When CsAu in Pm-3m (+2.4% biaxial strain in the (110) plane) is calculated with TASK, the directional harmonic mean hole mass ⟨1/mh*⟩⁻¹ is 0.273 m₀. We ran PBEsol+D3(BJ) on rhombohedral NaN₃ (+3% strain along [112̄0], no Poisson relaxation) and found that its directional harmonic mean hole mass ⟨1/mh*⟩⁻¹ is 2.362 m₀. When B1 CaS (P = 1 GPa) is calculated with r²SCAN, the directional harmonic mean hole mass ⟨1/mh*⟩⁻¹ is 0.505 m₀. We ran GLLB-SC on tetragonal ZrSnS₄ in I4̄, #82 (remark: doubtful) and found that its directional harmonic mean hole mass ⟨1/mh*⟩⁻¹ is 1.192 m₀. We ran r²SCAN on trigonal TiSiC₂ in P3m1, #156 (under uniaxial strain of +1.5% in the [112̄0] direction) (remark: doubtful: the k-points may have missed a band edge, or a crossing of bands) and found that its directional harmonic mean hole mass ⟨1/mh*⟩⁻¹ is 0.397 m₀. When tetragonal Cd₂SSe in P4̄m2, #115 ((001) in-plane biaxial strain of -1.6%) is calculated with revTPSS, the directional harmonic mean hole mass ⟨1/mh*⟩⁻¹ is 0.236 m₀, the E(ε) − E(0) is 2.010 meV atom⁻¹ and the avg. in-plane stress (+ = tension) is -0.677 GPa. When rock-salt CaSe in Fm-3m is calculated with TASK, the directional harmonic mean hole mass ⟨1/mh*⟩⁻¹ is 0.478 m₀. We ran SCAN on rhombohedral InScN₂ in R3m, #160 and found that its directional harmonic mean hole mass ⟨1/mh*⟩⁻¹ is 0.914 m₀.